According to PBE0@PBE, a free-standing 2D crystal of Cd1 Mo1 O6 Se1 has a theoretical smallest direct gap of 5.790 eV.
At the GW (G0W0 from PBE) level, InGaAlP3 (P3m1) (+3% biaxial strain in the (0001) plane, other dimensions held) shows a theoretical smallest direct gap of 1.556 eV.
According to GLLB-SC, ordered Al0.75Ga0.25Sb (P-43m, #215) (at 1.5 GPa) has a theoretical smallest direct gap of 1.079 eV.
At the TPSS level, Li2 Nb1 O6 Ta1 (R-3, #148) (under biaxial strain of -0.8% in the (0001) plane) shows a theoretical smallest direct gap of 3.160 eV.
According to HSE06, cubic CsO4Cl has a theoretical smallest direct gap of 7.060 eV.
According to PBE, NaLiNb2O6 (R3) (+1% biaxial strain in the (0001) plane) has a theoretical smallest direct gap of 3.234 eV.
When WSe2 (P63/mmc) is measured, the smallest direct gap is 1.78 eV (2H, single crystal, 117 K, A exciton series limit, n = 2 to 5, thickness above 200 nm, exciton absorption series). At the GW (G0W0 from PBE) level, 2H-WSe2 (P63/mmc) (remark: doubtful) shows a theoretical smallest direct gap of 2.104 eV.
According to GLLB-SC, Li2ZrN2 (P-3m1) (-1.5% uniaxial strain along [11-20]) has a theoretical smallest direct gap of 3.903 eV.
According to PBEsol, Al1 Bi1 O3 (R3m, #160) has a theoretical smallest direct gap of 2.897 eV.
In experiments on Zr3N4 (cubic Th3P4 type, I-43d), the band gap is 1.6 eV (direct; spectroscopy combined with theory, soft X-ray spectroscopy). At the GLLB-SC level, Zr3N4 (Fd-3m) shows a theoretical smallest direct gap of 2.238 eV.
According to GW (G0W0 from PBE), As1 Ga1 In1 P1 (P3m1, #156) (ε = -3% along [0001], all other strain components zero) has a theoretical smallest direct gap of 0.670 eV.
According to PBEsol, ZnSO4 (F-43m) (at 3 GPa) has a theoretical smallest direct gap of 4.646 eV.
At the GW (G0W0 from PBE) level, H1 Li1 O1 (P4/nmm, #129) (uniaxial strain ∥ [110]: -1.6%) shows a theoretical smallest direct gap of 7.473 eV.
At the HSE06@PBE level, a free-standing 2D crystal of Bi1 Nb1 S2 Se2 (in-plane strain: +1.5%, biaxial) shows a theoretical smallest direct gap of 1.070 eV.
At the PBE0 level, ordered Sn0.5Ge0.25Si0.25 (R3m, #160) (under biaxial strain of +3.6% in the (0001) plane) shows a theoretical smallest direct gap of 0.807 eV.
According to optB88-vdW, As1 Bi1 K4 Zn1 (R3m, #160) (under biaxial strain of +1% in the (10-10) plane) has a theoretical smallest direct gap of 0.420 eV.